Relaxed structures from a DFT study of these cases:
- an O vacancy with added Cl near the interface of monoclinic HfO2(001) on amorphous SiO2
- an O vacancy near the interface of monoclinic HfO2(001) on amorphous SiO2

They can include metastable forms and reference structures, such as a clean host or a free molecule. Learned potentials proposed many of the starting structures, and made any amorphous part.

A periodic cell (ClHf50O177Si39, charge -3), relaxed in r2SCAN:
267
Lattice="11.4649 0 0 0.1224 11.5557 0 0 0 26.6217" pbc="T T T"
O 10.56 1.794 0.089
O 0.494 4.139 0.093
O 2.885 8.672 0.104
O 7.935 8.81 0.065
O 3.479 11.331 0.074
O 1.211 6.743 0.213
O 6.118 4.219 0.272
O 2.725 2.292 0.427
O 7.436 0.272 0.547
O 9.587 5.335 0.51
O 0.579 9.322 0.533
Hf 5.688 11.425 0.687
O 5.423 7.033 0.804
Hf 3.498 6.801 1.007
Hf 9.991 9.033 0.981
Hf 7.725 4.505 1.229
Hf 9.152 0.786 1.353
Hf 0.805 2.259 1.391
Hf 4.721 3.207 1.377
Hf 0.104 5.601 1.581
Hf 2.426 10.135 1.566
O 1.181 0.301 1.722
O 8.209 2.681 1.725
O 3.604 4.9 1.726
Hf 6.83 7.994 1.674
O 5.91 9.757 1.883
O 10.639 7.396 1.992
O 5.471 1.47 2.333
O 10.133 10.678 2.371
O 7.747 6.18 2.462
O 10.505 1.778 2.636
O 0.936 3.954 2.558
O 3.347 8.4 2.563
O 8.617 8.681 2.716
O 3.909 11.009 2.737
O 6.277 4.048 2.805
O 1.746 6.371 2.77
O 8.1 0.54 3.23
O 3.532 2.879 3.21
O 10.33 5.159 3.229
O 1.301 9.8 3.284
O 5.924 7.623 3.502
Hf 0.268 0.194 3.587
Hf 7.192 2.31 3.636
Hf 2.632 4.677 3.683
Hf 9.529 6.988 3.71
Hf 4.882 9.397 3.729
Hf 4.008 1.086 4.023
Hf 10.956 3.291 4.072
Hf 1.795 8.011 4.106
Hf 8.731 10.337 4.073
Hf 6.353 5.721 4.163
O 4.353 5.462 4.443
O 2.057 0.722 4.486
O 8.875 3.052 4.47
O 6.708 10.037 4.461
O 11.256 7.61 4.554
O 5.912 1.368 5.012
O 10.588 10.616 5.045
O 1.404 3.66 5.097
O 8.254 5.978 5.108
O 3.684 8.303 5.141
O 11.201 1.526 5.333
O 4.433 10.761 5.319
O 6.64 3.855 5.358
O 2.09 6.13 5.382
O 8.991 8.434 5.382
O 3.661 2.087 5.912
O 10.559 4.41 5.906
O 1.408 8.989 5.943
O 8.323 11.369 5.898
O 5.996 6.666 6.049
Hf 1.657 1.773 6.254
Hf 8.555 4.091 6.278
Hf 3.96 6.45 6.339
Hf 10.892 8.684 6.333
Hf 6.338 10.986 6.264
Hf 9.955 0.448 6.673
Hf 5.382 2.814 6.671
Hf 0.808 5.098 6.723
Hf 3.157 9.717 6.723
Hf 7.734 7.421 6.79
O 2.142 11.47 7.023
O 9.024 2.274 7.099
O 4.415 4.608 7.074
O 6.807 9.203 7.147
O 11.368 6.917 7.231
O 6.28 1.102 7.623
O 1.691 3.41 7.674
O 8.627 5.715 7.734
O 4.048 8.027 7.748
O 10.947 10.33 7.663
O 0.13 1.342 7.941
O 4.835 10.583 7.852
O 7.085 3.677 7.95
O 2.49 5.975 8.004
O 9.408 8.264 8.064
O 8.89 0.129 8.522
O 4.367 2.538 8.508
O 2.068 9.387 8.532
O 11.157 4.752 8.553
O 6.749 7.116 8.706
Hf 7.946 1.913 8.865
Hf 3.412 4.308 8.89
Hf 1.106 11.164 8.86
Hf 5.722 8.883 9.024
Hf 10.279 6.574 9.052
Hf 4.813 0.632 9.181
Hf 0.129 2.963 9.278
Hf 7.202 5.261 9.364
Hf 2.525 7.615 9.419
Hf 9.442 9.906 9.413
O 2.728 0.492 9.482
O 9.656 2.514 9.81
O 5.184 4.987 9.769
O 7.447 9.657 9.766
O 0.59 7.02 9.973
O 6.655 0.893 10.239
O 2.014 3.314 10.193
O 11.367 10.153 10.247
O 9.041 5.4 10.348
O 4.427 7.705 10.307
O 4.932 10.468 10.366
O 7.361 3.356 10.508
O 0.465 1.093 10.604
O 2.928 5.615 10.656
O 9.775 7.934 10.753
O 4.377 1.718 10.966
O 2.218 8.722 11.132
Hf 2.415 1.558 11.161
O 11.274 3.928 11.208
O 9.063 10.955 11.204
Hf 9.223 3.645 11.546
O 6.833 6.2 11.468
Hf 4.85 5.966 11.552
Hf 0.218 8.243 11.73
Hf 7.055 10.361 11.676
Hf 6.161 2.232 11.764
Hf 4.174 9.288 11.829
Hf 10.826 11.525 11.934
Hf 1.523 4.698 11.953
O 5.069 3.979 12.399
Hf 8.486 7.083 12.416
Cl 2.571 11.136 12.478
O 9.576 1.733 12.702
O 2.547 3 12.718
O 1.553 6.835 12.672
O 7.885 8.888 12.658
O 11.06 9.766 12.752
O 7.17 0.694 12.895
O 7.576 3.132 13.046
O 4.142 7.549 13.006
O 9.407 4.911 13.066
O 5.317 10.63 13.114
O 10.538 7.036 13.248
O 3.326 5.252 13.385
O 4.803 1.8 13.495
Si 3.947 3.415 13.474
Si 8.219 1.754 13.605
Si 2.836 6.792 13.647
O 0.157 0.583 13.683
O 0.533 4.737 13.665
Si 10.635 5.516 13.931
Si 4.936 0.287 14.181
O 7.905 6.681 14.339
O 1.445 9.738 14.5
Si 0.519 11.096 14.837
O 3.589 0.019 15.02
O 3.846 3.454 15.067
O 2.507 7.372 15.131
O 8.159 1.718 15.246
O 6.022 0.336 15.381
O 10.413 5.242 15.526
O 10.591 10.57 15.491
Si 1.85 8.748 15.706
Si 8.144 7.202 15.817
O 9.363 8.273 15.775
O 1.258 0.183 16.096
Si 6.847 1.439 16.206
Si 2.894 11.222 16.349
O 6.797 7.843 16.426
Si 10.467 9.238 16.388
O 5.974 2.806 16.485
Si 4.55 3.613 16.485
O 0.471 8.525 16.513
O 2.896 9.609 16.61
O 4.639 5.211 16.747
O 8.578 6.129 17
Si 10.045 5.455 17.076
O 3.41 0.401 17.637
O 3.494 3.045 17.564
O 4.54 7.727 17.633
O 7.194 0.783 17.651
O 11.218 6.392 17.694
Si 6.068 8.297 17.773
Si 4.046 6.199 17.896
O 9.987 9.672 17.852
O 6.352 9.878 17.882
O 2.432 6.138 18.046
O 10.005 4.214 18.159
Si 3.032 1.769 18.419
O 1.446 1.79 18.7
Si 0.971 6.275 18.746
Si 6.993 11.123 18.696
O 10.771 0.245 19.192
O 4.786 5.69 19.246
O 6.591 7.643 19.175
Si 9.963 10.475 19.23
O 8.39 10.815 19.486
O 0.614 4.961 19.637
O 0.963 7.6 19.649
Si 10.66 4.154 19.67
Si 0.337 1.338 19.794
O 3.876 1.818 19.782
O 5.843 11.456 19.772
Si 6.027 6.383 20.021
O 10.92 2.639 20.138
O 7.251 5.365 20.248
O 10.62 9.489 20.336
O 1.811 9.914 20.459
Si 0.611 8.815 20.623
Si 4.747 0.802 20.681
O 9.702 4.807 20.804
O 1.123 0.798 21.112
O 5.776 1.677 21.547
Si 8.246 4.979 21.472
O 5.408 6.797 21.463
Si 2.178 11.083 21.544
O 3.765 11.458 21.485
O 5.171 4.178 21.976
O 7.699 3.562 22.095
O 0.577 8.32 22.156
Si 6.198 2.986 22.382
Si 4.995 5.684 22.573
O 8.24 6.187 22.574
O 1.726 10.51 22.996
O 3.516 5.851 23.122
Si 0.737 9.274 23.459
O 6.007 5.819 23.819
O 6.055 2.494 23.913
Si 7.391 6.619 23.926
O 10.762 9.805 23.916
O 7.103 8.18 24.187
O 10.131 0.707 24.316
O 11.345 2.939 24.442
O 1.691 4.742 24.403
O 8.274 10.405 24.458
O 3.551 1.42 24.567
Si 3.205 5.21 24.602
O 1.341 8.389 24.641
O 10.678 5.447 24.736
Si 9.799 10.774 24.778
Si 4.79 2.442 24.915
O 4.124 3.902 24.892
Si 0.33 4.343 25.111
Si 11.166 1.549 25.218
O 8.163 6.043 25.216
Si 7.261 9.413 25.273
O 1.157 0.834 25.474
O 3.496 6.255 25.728
O 5.927 10.186 25.69
Si 9.686 6.22 25.752
Si 2.72 1.056 25.936
O 10.166 7.72 25.974
Si 1.385 8.232 26.242
O 5.225 1.866 26.37
O 9.968 10.747 26.385

A periodic cell (ClHf50O177Si39, charge +4, net moment 1 μB), relaxed in r2SCAN:
267
Lattice="11.4649 0 0 0.1224 11.5557 0 0 0 26.6217" pbc="T T T"
O 0.56 4.081 0.019
O 3.468 11.321 0.045
O 10.537 1.815 0.089
O 1.299 6.724 0.147
O 2.947 8.656 0.125
O 7.988 8.797 0.103
O 6.215 4.161 0.271
O 2.807 2.28 0.508
O 9.699 5.269 0.513
O 0.625 9.303 0.481
O 7.414 0.317 0.645
O 5.389 7.014 0.738
Hf 5.523 11.384 0.79
Hf 10.028 8.973 0.974
Hf 3.503 6.815 1.131
Hf 0.831 2.227 1.183
Hf 7.825 4.45 1.206
Hf 9.261 0.756 1.422
Hf 4.791 3.202 1.36
Hf 0.155 5.534 1.571
Hf 6.849 7.92 1.627
Hf 2.414 10.112 1.551
O 3.666 4.88 1.733
O 1.217 0.303 1.761
O 8.334 2.609 1.752
O 5.937 9.686 1.886
O 10.731 7.334 1.994
O 5.553 1.417 2.331
O 7.79 6.135 2.417
O 10.211 10.651 2.42
O 0.963 3.757 2.519
O 3.336 8.367 2.592
O 10.838 1.721 2.713
O 8.666 8.633 2.699
O 3.98 10.986 2.654
O 6.364 3.986 2.792
O 1.779 6.279 2.751
O 3.64 2.849 3.219
O 10.383 5.095 3.196
O 8.197 0.518 3.251
O 1.319 9.744 3.285
O 5.936 7.556 3.465
Hf 7.215 2.269 3.665
Hf 2.688 4.599 3.68
Hf 9.555 6.96 3.696
Hf 4.922 9.337 3.728
Hf 0.393 11.554 3.671
Hf 4.034 1.048 4.018
Hf 10.921 3.333 4.143
Hf 6.384 5.662 4.145
Hf 1.819 7.924 4.147
Hf 8.741 10.271 4.096
O 2.008 0.788 4.377
O 4.381 5.398 4.442
O 6.727 10.01 4.445
O 8.916 3.026 4.472
O 11.284 7.545 4.56
O 5.931 1.308 5.012
O 1.373 3.632 5.065
O 8.286 5.924 5.078
O 10.62 10.543 5.068
O 3.715 8.251 5.154
O 11.217 1.465 5.325
O 4.426 10.727 5.293
O 6.666 3.783 5.356
O 2.123 6.082 5.373
O 9.015 8.386 5.356
O 3.662 2.042 5.885
O 10.558 4.391 5.921
O 1.426 8.957 5.929
O 8.351 11.3 5.92
O 6.026 6.598 6.024
Hf 1.66 1.745 6.275
Hf 8.54 4.063 6.322
Hf 3.998 6.394 6.339
Hf 10.907 8.634 6.347
Hf 6.349 10.967 6.257
Hf 9.969 0.419 6.723
Hf 5.386 2.763 6.685
Hf 0.827 5.085 6.742
Hf 3.168 9.667 6.732
Hf 7.764 7.353 6.759
O 2.173 11.439 7.011
O 9.043 2.242 7.111
O 4.437 4.555 7.091
O 6.79 9.138 7.081
O 11.38 6.878 7.226
O 6.291 1.058 7.634
O 1.697 3.382 7.659
O 8.638 5.673 7.727
O 10.965 10.277 7.688
O 4.081 7.971 7.771
O 4.858 10.538 7.88
O 0.165 1.299 7.95
O 7.082 3.64 7.965
O 2.508 5.953 8
O 9.412 8.226 8.038
O 4.346 2.451 8.508
O 2.087 9.323 8.524
O 8.926 0.102 8.562
O 11.193 4.75 8.573
O 6.742 7.063 8.668
Hf 7.976 1.893 8.887
Hf 3.417 4.269 8.897
Hf 5.776 8.837 8.91
Hf 1.137 11.111 8.878
Hf 10.273 6.546 9.049
Hf 4.843 0.597 9.207
Hf 0.146 2.951 9.302
Hf 7.164 5.228 9.404
Hf 2.573 7.556 9.434
Hf 9.476 9.84 9.408
O 2.795 0.317 9.569
O 7.478 9.605 9.729
O 9.683 2.476 9.837
O 5.153 4.904 9.833
O 0.587 7.133 9.934
O 6.682 0.852 10.247
O 2.059 3.272 10.2
O 9.018 5.412 10.339
O 11.374 10.158 10.306
O 4.532 7.775 10.403
O 7.387 3.316 10.516
O 5.197 10.273 10.473
O 0.517 1.089 10.57
O 2.904 5.644 10.613
O 9.761 7.969 10.741
O 4.421 1.648 10.985
O 2.229 8.82 11.13
Hf 2.463 1.54 11.174
O 11.297 3.901 11.217
O 9.084 10.914 11.255
O 6.764 6.096 11.501
Hf 9.245 3.674 11.574
Hf 7.112 10.512 11.62
Hf 4.767 5.853 11.65
Hf 0.163 8.235 11.693
Hf 6.199 2.243 11.795
Hf 4.038 9.293 11.832
Hf 10.696 0.162 11.898
Hf 1.55 4.677 12.033
Hf 8.386 7.044 12.435
O 7.441 8.766 12.352
O 5 3.86 12.463
O 1.501 6.884 12.538
Cl 2.6 11.162 12.581
O 9.564 1.784 12.697
O 2.545 2.928 12.768
O 10.884 9.861 12.794
O 7.224 0.716 12.874
O 9.376 4.996 13.034
O 4.08 7.651 13.012
O 7.571 3.155 13.072
O 5.361 10.564 13.052
O 10.499 7.12 13.202
O 3.281 5.38 13.278
Si 3.984 3.116 13.546
O 0.194 0.679 13.556
O 4.757 1.613 13.564
O 0.486 4.832 13.645
Si 2.736 6.877 13.601
Si 8.225 1.79 13.666
Si 10.585 5.609 13.954
Si 4.979 0.083 14.268
O 7.93 6.824 14.335
O 1.189 9.838 14.384
Si 0.487 11.313 14.838
O 3.862 3.534 15.047
O 2.242 7.453 15.018
O 3.836 11.13 15.104
O 8.179 1.717 15.274
O 6.124 0.26 15.363
O 10.336 5.318 15.512
O 8.89 8.899 15.52
O 10.536 10.94 15.506
Si 1.468 8.757 15.61
Si 8.081 7.508 15.79
O 1.394 0.377 15.916
O 11.442 8.512 16.134
Si 6.861 1.4 16.249
Si 10.167 9.536 16.242
O 5.951 2.745 16.423
O 6.637 7.797 16.415
Si 2.85 11.12 16.385
Si 4.553 3.591 16.509
O 2.414 9.566 16.646
O 4.692 5.165 16.824
O 8.86 6.693 16.974
Si 10.138 5.707 17.082
O 3.462 2.934 17.481
O 11.497 6.421 17.567
O 3.378 0.291 17.651
O 7.178 0.77 17.693
O 4.489 7.73 17.705
Si 6.013 8.315 17.807
O 9.874 9.811 17.772
O 6.318 9.894 17.869
Si 4.114 6.166 17.979
O 2.53 6.022 18.147
O 9.907 4.531 18.202
Si 3 1.702 18.399
O 1.416 1.715 18.661
Si 6.952 11.106 18.746
Si 1.076 6.275 18.785
O 10.71 0.25 19.224
O 6.606 7.695 19.196
Si 9.899 10.49 19.226
O 4.886 5.688 19.317
O 8.333 10.789 19.547
O 1.062 7.632 19.645
O 3.859 1.81 19.746
Si 10.625 4.256 19.668
O 0.594 5.018 19.681
Si 0.272 1.375 19.763
O 5.793 11.437 19.812
O 10.852 2.698 19.978
Si 6.094 6.443 20.075
O 10.589 9.422 20.23
O 7.33 5.453 20.329
O 1.749 9.999 20.471
Si 0.601 8.843 20.575
Si 4.703 0.813 20.69
O 9.754 4.822 20.916
O 1.041 0.893 21.126
Si 8.291 4.99 21.537
O 5.467 6.84 21.536
Si 2.103 11.179 21.537
O 3.693 11.532 21.529
O 5.725 1.694 21.573
O 5.164 4.2 22.037
O 7.702 3.57 22.117
O 0.53 8.377 22.134
Si 6.206 2.995 22.366
Si 5.036 5.713 22.601
O 8.273 6.15 22.714
O 1.643 10.609 23.016
O 3.553 5.878 23.195
Si 0.756 9.298 23.425
O 6.085 2.531 23.933
O 5.984 5.816 23.918
Si 7.383 6.582 24.003
O 10.817 9.722 24.109
O 10.155 0.645 24.328
O 1.697 4.604 24.32
O 7.075 8.149 24.288
O 11.2 2.958 24.39
O 8.295 10.381 24.493
O 3.559 1.484 24.568
Si 3.179 5.115 24.555
O 1.459 8.395 24.577
O 10.721 5.492 24.726
Si 9.813 10.734 24.817
Si 4.846 2.455 24.921
Si 0.307 4.322 25.024
O 4.151 3.926 25.061
Si 11.112 1.581 25.173
O 8.153 6.042 25.346
Si 7.302 9.39 25.301
O 1.155 1.071 25.648
O 3.24 6.204 25.787
Si 9.708 6.193 25.76
O 6.04 10.258 25.821
Si 2.785 1.108 25.934
O 10.214 7.68 26.032
Si 1.472 8.255 26.155
O 5.231 1.819 26.389
O 9.887 10.787 26.474

A periodic cell (ClHf50O177Si39, net moment 1 μB), relaxed in r2SCAN:
267
Lattice="11.4649 0 0 0.1224 11.5557 0 0 0 26.6217" pbc="T T T"
O 0.533 4.082 0.043
O 10.51 1.832 0.086
O 2.907 8.656 0.101
O 7.959 8.826 0.081
O 3.466 11.329 0.064
O 1.207 6.731 0.23
O 6.188 4.172 0.282
O 2.799 2.305 0.499
O 9.657 5.317 0.499
O 0.61 9.316 0.53
O 7.474 0.255 0.607
O 5.488 7.017 0.738
Hf 5.701 11.406 0.659
Hf 3.578 6.794 0.953
Hf 10.014 9.024 0.969
Hf 0.799 2.246 1.204
Hf 7.789 4.505 1.228
Hf 9.146 0.793 1.387
Hf 4.758 3.208 1.371
Hf 2.432 10.121 1.543
Hf 0.149 5.588 1.576
O 3.635 4.912 1.733
Hf 6.851 7.999 1.659
O 1.206 0.325 1.754
O 8.336 2.698 1.788
O 5.882 9.74 1.868
O 10.655 7.366 1.995
O 5.503 1.464 2.348
O 7.776 6.184 2.448
O 10.16 10.703 2.396
O 0.94 3.787 2.525
O 3.315 8.372 2.564
O 10.836 1.765 2.724
O 8.639 8.688 2.71
O 3.892 10.994 2.743
O 6.324 4.043 2.803
O 1.696 6.29 2.816
O 3.588 2.885 3.218
O 10.344 5.132 3.215
O 8.168 0.575 3.27
O 1.285 9.768 3.279
O 5.916 7.606 3.476
Hf 0.244 0.03 3.646
Hf 7.179 2.317 3.664
Hf 2.656 4.647 3.681
Hf 9.526 6.994 3.705
Hf 4.865 9.375 3.721
Hf 4.008 1.079 4.002
Hf 10.892 3.373 4.135
Hf 1.796 7.954 4.121
Hf 8.708 10.322 4.086
Hf 6.354 5.717 4.154
O 1.967 0.84 4.368
O 4.354 5.441 4.445
O 6.69 10.046 4.439
O 8.886 3.064 4.486
O 11.253 7.582 4.564
O 5.902 1.347 5.015
O 10.587 10.578 5.047
O 1.341 3.674 5.068
O 8.255 5.961 5.099
O 3.679 8.288 5.143
O 11.18 1.498 5.326
O 4.399 10.76 5.307
O 6.636 3.822 5.358
O 2.101 6.118 5.395
O 8.985 8.424 5.368
O 3.632 2.069 5.887
O 10.532 4.423 5.932
O 1.397 8.98 5.927
O 8.316 11.334 5.909
O 5.997 6.649 6.03
Hf 1.626 1.775 6.262
Hf 8.516 4.09 6.323
Hf 3.966 6.431 6.345
Hf 10.882 8.662 6.349
Hf 6.315 10.992 6.255
Hf 9.934 0.443 6.706
Hf 5.355 2.794 6.679
Hf 3.134 9.703 6.723
Hf 0.805 5.11 6.751
Hf 7.738 7.395 6.78
O 2.123 11.466 6.984
O 9.007 2.263 7.104
O 4.41 4.589 7.077
O 6.782 9.186 7.112
O 11.366 6.913 7.242
O 6.259 1.088 7.625
O 1.675 3.402 7.655
O 8.616 5.702 7.74
O 4.046 8.014 7.748
O 10.933 10.318 7.658
O 0.121 1.332 7.944
O 4.826 10.571 7.857
O 7.063 3.668 7.959
O 2.49 5.97 8.008
O 9.39 8.251 8.053
O 8.863 0.109 8.532
O 4.34 2.508 8.505
O 2.062 9.373 8.528
O 11.165 4.759 8.569
O 6.716 7.095 8.662
Hf 7.938 1.909 8.884
Hf 3.409 4.304 8.9
Hf 5.721 8.87 8.937
Hf 1.093 11.153 8.868
Hf 10.27 6.575 9.076
Hf 4.808 0.622 9.198
Hf 0.121 2.963 9.295
Hf 7.179 5.26 9.39
Hf 2.53 7.604 9.446
Hf 9.425 9.879 9.435
O 2.738 0.427 9.507
O 9.651 2.51 9.806
O 5.162 4.969 9.787
O 7.423 9.561 9.805
O 0.588 7.059 9.963
O 6.648 0.884 10.24
O 2.026 3.309 10.186
O 11.341 10.172 10.239
O 4.486 7.766 10.341
O 9.022 5.408 10.355
O 5.054 10.39 10.403
O 7.359 3.35 10.512
O 0.47 1.094 10.599
O 2.916 5.652 10.639
O 9.764 7.947 10.742
O 4.377 1.688 10.971
O 2.219 8.747 11.141
Hf 2.414 1.562 11.168
O 11.278 3.921 11.21
O 9.028 10.962 11.209
O 6.792 6.213 11.463
Hf 9.226 3.642 11.565
Hf 4.809 5.94 11.591
Hf 7.059 10.427 11.682
Hf 6.163 2.239 11.781
Hf 0.18 8.238 11.757
Hf 4.099 9.319 11.849
Hf 1.524 4.705 11.981
Hf 10.813 11.544 11.951
O 5.053 3.961 12.4
Hf 8.447 7.068 12.447
Cl 2.535 11.15 12.507
O 7.765 8.866 12.599
O 9.569 1.747 12.7
O 2.549 2.995 12.722
O 1.542 6.849 12.661
O 11.012 9.771 12.735
O 7.184 0.704 12.889
O 4.122 7.582 12.993
O 7.57 3.137 13.051
O 9.398 4.918 13.062
O 5.301 10.657 13.095
O 10.518 7.04 13.23
O 3.333 5.288 13.343
O 4.801 1.793 13.503
Si 3.958 3.361 13.494
Si 8.221 1.766 13.63
O 0.135 0.572 13.685
O 0.52 4.753 13.658
Si 2.819 6.816 13.654
Si 10.619 5.526 13.945
Si 4.931 0.279 14.211
O 7.897 6.693 14.34
O 1.411 9.742 14.501
Si 0.502 11.107 14.868
O 3.581 0.012 15.026
O 3.835 3.482 15.07
O 2.484 7.387 15.126
O 8.158 1.723 15.256
O 6.04 0.331 15.375
O 10.399 5.248 15.524
O 10.57 10.586 15.508
O 9.359 8.281 15.747
Si 1.825 8.76 15.721
Si 8.139 7.214 15.833
O 1.257 0.2 16.099
Si 6.844 1.439 16.227
O 6.789 7.853 16.419
Si 10.442 9.247 16.402
Si 2.889 11.228 16.37
O 5.96 2.802 16.466
Si 4.545 3.622 16.5
O 0.449 8.54 16.525
O 2.881 9.615 16.61
O 4.645 5.217 16.756
O 8.58 6.138 17
Si 10.045 5.457 17.088
O 3.419 0.409 17.642
O 3.488 3.046 17.569
O 4.542 7.734 17.638
O 7.184 0.787 17.666
O 11.231 6.386 17.683
Si 6.069 8.304 17.778
Si 4.052 6.207 17.909
O 9.944 9.661 17.86
O 6.358 9.883 17.881
O 2.439 6.142 18.044
O 10 4.213 18.158
Si 3.033 1.773 18.435
O 1.448 1.774 18.712
Si 0.978 6.265 18.746
Si 6.989 11.121 18.713
O 10.774 0.227 19.187
O 6.608 7.642 19.17
Si 9.95 10.469 19.241
O 4.794 5.697 19.259
O 8.383 10.822 19.508
O 0.626 4.943 19.624
Si 10.67 4.143 19.664
O 0.959 7.586 19.654
Si 0.33 1.324 19.797
O 3.881 1.822 19.795
O 5.829 11.444 19.781
Si 6.048 6.385 20.018
O 10.913 2.627 20.135
O 7.267 5.361 20.252
O 10.615 9.478 20.341
O 1.808 9.9 20.479
Si 0.604 8.803 20.62
Si 4.741 0.792 20.689
O 9.727 4.807 20.806
O 1.105 0.787 21.128
Si 8.269 4.963 21.462
O 5.445 6.794 21.475
Si 2.17 11.079 21.55
O 3.754 11.461 21.505
O 5.777 1.654 21.568
O 5.202 4.164 21.996
O 7.729 3.541 22.086
O 0.569 8.308 22.16
Si 6.232 2.966 22.369
Si 5.03 5.676 22.568
O 8.262 6.155 22.591
O 1.719 10.513 23.02
O 3.544 5.819 23.118
Si 0.755 9.252 23.454
O 6.015 5.82 23.844
O 6.099 2.485 23.918
Si 7.414 6.593 23.927
O 10.791 9.766 23.98
O 7.143 8.16 24.207
O 10.161 0.676 24.308
O 11.222 2.988 24.402
O 1.742 4.625 24.372
O 8.297 10.409 24.485
O 3.561 1.447 24.575
Si 3.235 5.168 24.577
O 1.366 8.357 24.637
O 10.763 5.525 24.738
Si 9.826 10.75 24.798
Si 4.84 2.439 24.906
O 4.18 3.901 24.962
Si 0.346 4.35 25.053
Si 11.105 1.606 25.185
O 8.197 6.026 25.231
Si 7.29 9.397 25.265
O 1.148 1.081 25.642
O 3.457 6.233 25.712
Si 9.718 6.228 25.746
O 5.961 10.186 25.698
Si 2.779 1.104 25.959
O 10.174 7.733 25.998
Si 1.406 8.213 26.229
O 5.245 1.831 26.371
O 9.99 10.767 26.417
